Computed values

orthorhombic Ca3PbSn2 (space group Cmcm) / DFT (r2SCAN) / transmittance of daylight through a film 10 nm thick 22 %